{"compound": "alpha-aluminium oxide", "system": "complex formed by Zr replacing Al and Si replacing Al (Zr_Al–Si_Al), charge -1, spin 1/2, about C1 symmetry, nucleus: Zr with 6 O at 2.10 to 2.23 Å, part of the defect and with the most spin", "method": "DD-PBE0 on HSE06 geometries", "remark": "hardly checked against measurements for such a metal; this charge is never the stable one; the orbital term is left out, and may be large; the isotropic part lacks core polarization", "⁹¹Zr anisotropic hyperfine coupling constant b (A∥ = a + 2b) [MHz]": -20.3}
{"compound": "monoclinic zirconium oxide", "space_group": "P2_1/c", "system": "complex formed by Mg replacing Zr and Ge replacing Zr (Mg_Zr–Ge_Zr), charge -1, spin 1/2, about C1 symmetry, nucleus: Zr with 7 O at 2.01 to 2.33 Å, 2.16 Å from the atom with the most spin", "method": "DD-PBE0 on HSE06 geometries", "remark": "this charge is never the stable one; the isotropic part lacks core polarization", "⁹¹Zr anisotropic hyperfine coupling constant b (A∥ = a + 2b) [MHz]": -0.60}